Simulation summary

compound  space group  method  long-wavelength refractive index  high-frequency dielectric constant ε$_∞$  refractive index at a wavelength of 589 nm  long-wavelength birefringence  optical birefringence at 589 nm  V$_d$
CsZr2(AsO4)3  R-3c  r²SCAN shifted to the HSE06 gap  1.72  2.96  1.74  0.036  0.037  46